Compound; Space group; Case; Theory; Remark; Volume [Å³/atom]
monoclinic ordered Si0.5Ge0.5; C2/m, No. 12; under biaxial strain of -0.75% in the (100) plane; PET-OMat-S (machine-learned potential); -; 21.7
rhombohedral IGZO (InGaZnO4); R3m, No. 160; -; LDA; -; 11.3
hexagonal Fe2Mo; P63/mmc, No. 194; under biaxial strain of +3% in the (10-10) plane; EAM (force field); -; 13.6
trigonal SnPb2SeTe2; P-3m1, No. 164; -; PBEsol; -; 30.9
orthorhombic ordered Zr0.5Ti0.5Cu; Amm2, No. 38; -; EAM (force field); doubtful: it relaxed to a cell whose proportions differ from the given one's by over 8%; 15.4
tetragonal Pb2HfNbO6; P4/mmm, No. 123; under biaxial strain of +1.2% in the (110) plane; PET-OMAD-S (machine-learned potential); -; 13.8
rhombohedral ScGaO3; R32, No. 155; under biaxial strain of -1% in the (0001) plane; CHGNet 0.3.0 (machine-learned potential); -; 10.9
monoclinic gallium(III) telluride (Ga2Te3); Cc, No. 9; -; vdW-DF-cx; -; 31.9